- monoclinic Al2SrCl8 in No. 13: r²SCAN+rVV10 shifted to the HSE06 gap onset of direct absorption at 1 per μm 6.98 eV, theoretical onset above band gap 0.23 eV, onset of direct absorption at 10 per μm 7.85 eV, direct absorption at 589 nm 0.00 per μm, efficiency of an ideal solar cell 0.5 μm thick by direct absorption 0.0 %
- triclinic C11H9BrN2O2 in No. 2: r²SCAN+rVV10 shifted to the HSE06 gap onset of direct absorption at 1 per μm 3.93 eV, theoretical onset above band gap 0.04 eV, onset of direct absorption at 10 per μm 3.96 eV, direct absorption at 589 nm 0.00 per μm, efficiency of an ideal solar cell 0.5 μm thick by direct absorption 0.1 %
- tetragonal Sc2Sr3O6 in No. 139: r²SCAN shifted to the HSE06 gap onset of direct absorption at 1 per μm 4.93 eV, theoretical onset above band gap 0.88 eV, onset of direct absorption at 10 per μm 5.94 eV, direct absorption at 589 nm 0.00 per μm, efficiency of an ideal solar cell 0.5 μm thick by direct absorption 0.0 %
- monoclinic Mo4URb6O18 in No. 15: r²SCAN shifted to the HSE06 gap onset of direct absorption at 1 per μm 4.95 eV, theoretical onset above band gap 0.45 eV, onset of direct absorption at 10 per μm 5.35 eV, direct absorption at 589 nm 0.00 per μm, efficiency of an ideal solar cell 0.5 μm thick by direct absorption 0.0 %
- AlScO3 perovskite in No. 62: r²SCAN shifted to the HSE06 gap onset of direct absorption at 1 per μm 6.90 eV, theoretical onset above band gap 0.33 eV, onset of direct absorption at 10 per μm 7.09 eV, direct absorption at 589 nm 0.00 per μm, efficiency of an ideal solar cell 0.5 μm thick by direct absorption 0.0 %
- Na2Pb2MgO6 in C2/m: r²SCAN shifted to the HSE06 gap onset of direct absorption at 1 per μm 3.10 eV, theoretical onset above band gap 0.39 eV, onset of direct absorption at 10 per μm 3.60 eV, direct absorption at 589 nm 0.00 per μm, efficiency of an ideal solar cell 0.5 μm thick by direct absorption 3.8 %
- monoclinic Na2HPO3 in No. 14: r²SCAN shifted to the HSE06 gap onset of direct absorption at 1 per μm 7.85 eV, theoretical onset above band gap 0.25 eV, onset of direct absorption at 10 per μm 8.29 eV, direct absorption at 589 nm 0.00 per μm, efficiency of an ideal solar cell 0.5 μm thick by direct absorption 0.0 %
- monoclinic MnTlKBr4 in No. 11: r²SCAN+U+rVV10 shifted to the HSE06 gap onset of direct absorption at 1 per μm 4.73 eV, theoretical onset above band gap 0.08 eV, onset of direct absorption at 10 per μm 4.87 eV, direct absorption at 589 nm 0.00 per μm, efficiency of an ideal solar cell 0.5 μm thick by direct absorption 0.0 %
- monoclinic HoCe2K3S6 in No. 12: r²SCAN+rVV10 shifted to the HSE06 gap (remark: 4f levels left out) onset of direct absorption at 1 per μm 3.08 eV, theoretical onset above band gap 0.06 eV, onset of direct absorption at 10 per μm 5.44 eV, direct absorption at 589 nm 0.00 per μm, efficiency of an ideal solar cell 0.5 μm thick by direct absorption 3.1 %
- SrGeF4 in P4/nmm: r²SCAN+rVV10 shifted to the HSE06 gap onset of direct absorption at 1 per μm 5.32 eV, theoretical onset above band gap 0.00 eV, onset of direct absorption at 10 per μm 5.34 eV, direct absorption at 589 nm 0.00 per μm, efficiency of an ideal solar cell 0.5 μm thick by direct absorption 0.0 %
- orthorhombic NO2BiF6 in No. 65: r²SCAN+rVV10 shifted to the HSE06 gap onset of direct absorption at 1 per μm 5.40 eV, theoretical onset above band gap 0.33 eV, onset of direct absorption at 10 per μm 5.76 eV, direct absorption at 589 nm 0.00 per μm, efficiency of an ideal solar cell 0.5 μm thick by direct absorption 0.0 %
- monoclinic C12H16CdK2N12O16 in No. 12: r²SCAN+rVV10 shifted to the HSE06 gap onset of direct absorption at 1 per μm 6.39 eV, theoretical onset above band gap 0.14 eV, onset of direct absorption at 10 per μm 6.48 eV, direct absorption at 589 nm 0.00 per μm, efficiency of an ideal solar cell 0.5 μm thick by direct absorption 0.0 %